First-principles data

When tetragonal RuWCN [I41md] is calculated with PET-OMat-S (machine-learned potential), the lowest optical phonon at the zone centre (negative if imaginary) is -127.8 cm⁻¹. When wolframite-type scandium tantalate is calculated with SOGGA, the theoretical smallest direct gap is 4.095 eV. When trigonal antimony phosphide [P-3m1] is calculated with DFT-LDA (remark: doubtful: it relaxed to a cell whose proportions differ from the given one's by over 8%), the density of states within about 0.4 eV of the Fermi level is 0.210 states/eV per atom. We ran GGA-PBEsol on tetragonal LaY2In [P4/mmm] and found that its density of states within about 0.2 eV of the Fermi level is 0.983 states/eV per atom, its mean Fermi velocity is 2.878 10⁵ m/s, its shear modulus (Hill average) is 27.80 GPa, its Young's modulus (Hill average) is 68.28 GPa, its elastic constant C11 is 75.60 GPa and its elastic constant C12 is 18.13 GPa. We ran HSE06+BSE on tetragonal Li4OBrI [I4mm] and found that its binding energy of the lowest direct exciton is 0.604 eV, its energy of the lowest bright exciton is 4.859 eV and its refractive index at 589 nm with excitons is 2.090. When trigonal PbGe2Si5 [P3m1] is calculated with HSE, the density of states within about 0.2 eV of the Fermi level is 0.142 states/eV per atom, the shear modulus (Hill average) is 43.18 GPa, the Young's modulus (Hill average) is 108.9 GPa, the elastic constant C11 is 136.2 GPa, the elastic constant C12 is 54.59 GPa and the elastic constant C13 is 35.13 GPa. We ran DFT-LDA on orthorhombic AgCuO2 [Pmmm] and found that its density of states within about 0.2 eV of the Fermi level is 0.496 states/eV per atom and its mean Fermi velocity is 3.339 10⁵ m/s. We ran GGA-PBEsol on monoclinic BaSrAg2S2Se [Cm] (pressure: 1 GPa) and found that its lowest optical phonon at the zone centre (negative if imaginary) is 58.07 cm⁻¹. We ran r²SCAN+D3(BJ) on monoclinic HfPt2S2Se4 [Cm] and found that its volume is 21.9 Å³ per atom. When tetragonal RbNa2SbO4 [I-42m] (biaxially strained by +1% in the (001) plane) is calculated with GGA-PBEsol, the lowest optical phonon at the zone centre (negative if imaginary) is 97.07 cm⁻¹, the mean electronic relative permittivity is 2.914, the long-wavelength refractive index (mean over directions) is 1.707 and the birefringence (extraordinary less ordinary index) is 0.019. We ran optB86b-vdW on MnCo3Ga4 [P4/mmm] (+3% uniaxial strain along [001]) and found that its net moment is 0.32 μB per atom. When tetragonal Au2ZnSnS4 [I-42m] is calculated with HSE, the volume is 22.7 Å³ per atom.